Computed values

## 2H-silver aluminate, Al-site Au, 1/8 substitution
r²SCAN results
energy of substitution: 10.37 eV

## Y₃Ni₆Al₂ [Im3̄m, #229], Al-site Sn, 1/8 substitution
AM05 results
remark: doubtful: it includes the strain energy of another functional's geometry
energy of substitution: 0.26 eV

## Ti₂PtNiCu₂Al₂ [P4̄m2, #115], Ti-site W, 1/8 substitution
PET-OMat-S (machine-learned potential) results
energy of substitution: 2.21 eV

## Ga₇P₃As₄ [R3, #146], As-site Te (site 2 of 2), 1/8 substitution
HSE06 results
remark: doubtful: it includes the strain energy of another functional's geometry
energy of substitution: 1.61 eV

## Pt₇Cu₂ [P3̄1m, #162], Cu-site Mn, 1/6 substitution
MACE-MPA-0 (machine-learned potential) results
energy of substitution: -1.06 eV

## α-PbO2 [Pbcn], Pt substituting for Pb, 1 in 8
MS-B86bl results
remark: doubtful: it includes the strain energy of another functional's geometry
energy of substitution: 1.04 eV

## Au4Zn3In [Pmma], Al substituting for In, 1 in 4
MACE-MPA-0 (machine-learned potential) results
energy of substitution: -0.65 eV

## ZrPtSi [P6₃mc, #186], Pt-site Fe, 1/12 substitution
r2SCAN+rVV10 results
energy of substitution: 1.66 eV

## K2BaCd2Te4 [P-1], Sb substituting for Cd, 1 in 6
HSE06 results
remark: doubtful: it includes the strain energy of another functional's geometry
energy of substitution: 2.07 eV

## Cs₃LaI₆ [P4₂/m, #84], La-site Y, 1/4 substitution
LDA results
remark: doubtful: it includes the strain energy of another functional's geometry
energy of substitution: 0.16 eV

## Cd2SnO4 [Pbam], Al substituting for Sn, 1 in 4
PBEsol results
energy of substitution: -1.09 eV

## chalcopyrite silver aluminum sulfide [I4̄2d, #122], Al-site Li, 1/10 substitution
MACE-MPA-0+D3(BJ) (machine-learned potential) results
energy of substitution: 1.74 eV